DFT results

Formula & Symmetry & Case & Theory & Result \\
\hline
Pd$_4$CuIn$_3$ & P4/mmm, tetragonal & - & SevenNet-l3i5 (machine-learned potential) & cell volume per atom 17.0 Å³/atom \\
PdCuZnAl & - & (110)-oriented film, ≈11 Å thick, Al → Sn substitution at the outermost Al sites & LDA & electron work function 4.59 eV \\
LaPdSn & P31m, trigonal & point defect Vac$_{Pd}^{×}$ (next to 3 La and 6 Sn), vs. pure elements, 27 atoms/cell & GGA-PBEsol & formation energy E$_f$ 2.03 eV \\
Zr$_2$Ta$_4$C$_5$Si & Pm, monoclinic & point defect Vac$_{Ta}^{×}$ (6-fold site), 24-atom supercell & vdW-DF3-opt2 & density of electronic states g(E) within roughly 0.4 eV on either side of the Fermi level 0.308 states/eV per atom \\